{"formula": "bare CoSi2(111), ending in a Si-Co-Si trilayer", "case": "reaction [C6H5N]H* + MoO2Cl2 → [C6H5N]MoOCl2(OH)* at a full inhibitor layer of aniline (bound by aniline → C6H6N* + H*; 3.6 per nm²), 1.10 nm² cell", "xc": "optB88-vdW//r²SCAN+rVV10", "remark": "not checked against measurements; an unconfirmed saddle", "TS energy relative to separated reactants [eV]": 0.91, "E_TS − E_IS, with the adsorbed state as initial state (IS) [eV]": 1.65}